DFT results

Compound; System; Method; Entropy change from the isolated reactants at 298 K and 1 bar [J/(mol K)]; Hirshfeld charge of the first reactant fragment [e]
entrance-channel complex of the gas-phase Ta(OH)Br4 + H2O → Ta(OH)2Br3 + HBr protolysis; singlet; ωB97X-D3(BJ); -136.8; -0.22